Computed values

GGA-PBEsol gives the band of the Hf-O stretch of OH bonded to Hf (the higher in wavenumber of 2 such; one mode per cell) at the reacting site after the step O-H* + O-Hf(OH)3* → (O)2Hf(OH)2* + H2O (earlier: HfCl4 binds at O-H and loses Cl as HCl, then H2O replaces the grafted group's Cl with OH, releasing HCl (three times)) on SiO2 (amorphous, surface OH: 4.1 nm⁻²) (A_cell = 1.5 nm²) (remark: not checked against measurements; one small patch, and a learned potential made the glass; the product may have lower forms; rough, from few k-points) an absolute IR intensity A per cell (E ∥ surface, both directions summed) of 6.3 km/mol.